{"compound": "CrB-type molybdenum monoboride", "method": "PET-OMat-S (machine-learned potential)", "remark": "without LO-TO splitting", "highest zone-center phonon frequency [cm⁻¹]": 649}
{"compound": "Co2 Ni1 Zr2", "space_group": "Immm, #71", "method": "EAM (force field)", "bulk modulus [GPa]": 145}